r2SCAN+rVV10 gives the ligand transfer F* + HCl → Cl* + HF, which hands Cl to a top Li atom (originally bonded to 5 F) on LiF(100) (1.18 nm² cell) a Cl-Li distance at the transition state (a bond that the reaction forms) of 2.50 Å, a H-F distance at the transition state (a bond that the reaction forms) of 1.01 Å, a H-Cl distance at the transition state (a bond that the reaction breaks) of 1.71 Å, a F-Li distance at the transition state (a bond that the reaction breaks, shortest of 5) of 1.90 Å, a F-Li distance at the transition state (a bond that the reaction breaks, longest of 5) of 4.11 Å and a lower bound on the transition state's imaginary frequency of 87 cm-1.